DFT results

Within r2SCAN meta-GGA, the (010) surface of TiTaMo4 in Cmmm (19.1 Å film) is found to have a γ_surf of 4.06 J/m².
Within GGA-PBEsol, GaAl2BP4 in P3m1, no. 156 is found to have a volume of 18.1 Å³/atom.
CdSbI in P21/m was studied in SevenNet-l3i5+D3(BJ) (machine-learned potential) (remark: doubtful: it relaxed to a cell whose proportions differ from the given one's by over 8%), where its G_H equals 5.67 GPa, its Hill-averaged Young's modulus equals 15.21 GPa and its VRH Poisson's ratio equals 0.341.
An aluminum-on-germanium substitution (AlGe) (site 5 of 5) in Ge5Si in P-1, no. 2 (1/20 substitution) was studied in GGA-PBEsol, where its substitutional energy equals 0.46 eV.
A (11-20) slab of potassium lanthanum sulfide in R-3m, no. 166 (slab thickness = 6.4 Å) was studied in r2SCAN meta-GGA, where its ionization potential (IP) equals 4.31 eV.
Within BEEF-vdW, a two-dimensional crystal of Hf2ZrSnS8 in C2/m, no. 12 (3-layer slab) is found to have a harmonic mean of the directional hole effective masses of 2.653 m_0.
Within GGA-PBEsol, a neutral O vacancy (site 1 of 3) in Sr3Gd4O9 in R3 (32-atom cell) is found to have a mean outward displacement of first-shell atoms from the defect site of 0.111 Å and a largest host-atom relaxation distance of 0.195 Å.
Within BEEF-vdW, Rb3PtO4 in I4/mmm, no. 139 is found to have a near-Fermi-level density of states (DOS, window half-width ≈ 0.4 eV) of 0.971 states/eV per atom.
BaCoRhGe2 in I-4m2 was studied in r2SCAN meta-GGA, where its formation energy equals -0.56 eV atom⁻¹.
Zr2Co in I4/mcm, no. 140 was studied in MACE-MPA-0 (machine-learned potential), where its C44 equals 21.57 GPa and its VRH Poisson's ratio equals 0.408.
Within r2SCAN+D3(BJ), a two-dimensional crystal of ordered SnS1.6Se0.4 in C2/m, no. 12 (1 layer thick) is found to have a cleaving energy of 0.29 J/m².
Measurements on KO (Cmce) find a formation enthalpy of -494.1 kJ/mol for K2O2 (298.15 K). potassium peroxide in Cmce, no. 64 was studied in r2SCAN+D3(BJ)-ATM, where its formation energy equals -1.23 eV atom⁻¹.